Calculated properties

Crystal & Space group & Case & Functional & Remark & Result & experiment \\
\hline
Zr6CN3 & R3 & - & PET-MAD-S 1.6 (machine-learned potential) & - & shear modulus (Hill average) 115.4 GPa; Young's modulus (Hill average) 283.1 GPa; elastic constant C11 328.9 GPa; elastic constant C12 85.16 GPa; elastic constant C13 100.1 GPa; elastic constant C33 322.9 GPa & - \\
Co3MgO4 & P3m1 & - & PET-OMat-S (machine-learned potential) & - & shear modulus (Hill average) 27.11 GPa; Young's modulus (Hill average) 76.02 GPa; elastic constant C11 176.4 GPa; elastic constant C12 128.8 GPa; elastic constant C13 98.76 GPa; elastic constant C33 165.6 GPa & - \\
PbZnO2 & P4mm & at 6 GPa & HSE06@PBE & - & computed smallest direct gap 2.896 eV & - \\
C2SiSn & P3m1 & - & MACE-MPA-0 (machine-learned potential) & - & lowest optical phonon at the zone centre (negative if imaginary) 30.75 cm⁻¹ & - \\
CoO4TlV & Cm & - & PBE+U & - & lattice constant a 10.93 Å; lattice constant b 6.266 Å; lattice constant c 6.350 Å; β of the conventional cell 125.5 ° & - \\
O3SnSr & Imma & - & GGA-PBE & - & density 6.149 g/cm³; mean distance to the nearest neighbour 2.170 Å; lattice constant a 5.785 Å; lattice constant b 8.148 Å; lattice constant c 5.828 Å; mean distance from the Sn site to its 6 nearest neighbours 2.087 Å & O3SnSr (perovskite, Pnma): density 6.434 g/cm³ (from unit-cell volume) \\
rock salt FRb & Fm-3m & (110) plane strained biaxially by -3% & GGA-PBE & - & mean electron effective mass 0.48 electron masses & - \\
CsPbI3 & Pm-3m & on the lattice of CsPbBr3 & PBE+D3(BJ) & - & Poisson's ratio (Hill average) 0.349 & - \\
SrSnTi2O6 & Amm2 & - & MACE-MPA-0 (machine-learned potential) & - & volume 12.8 Å³ per atom & - \\
rhombohedral double perovskite Ba2BiO6Ta & - & -2% strain applied along the [1-100] axis & GGA-PBE & doubtful: the cells may differ in a second way, such as a distortion that only some of them made, so their differences needn't come from the stated change & volume 16.1 Å³ per atom & - \\
MoReS2Se2 & P-6m2 & - & PBE+D3(BJ) & - & density of states at the Fermi level 0.385 states/eV per atom; spin polarisation near the Fermi level -6.47 %; largest spin moment on one atom 0.297 μB & - \\
Li2PbNAs & P4/mmm & -1% biaxial strain in the (001) plane & optB88-vdW & - & density of states within about 0.2 eV of the Fermi level 0.629 states/eV per atom; energy relative to the unstrained cell 1.565 meV/atom; mean in-plane stress, positive in tension -1.454 GPa & - \\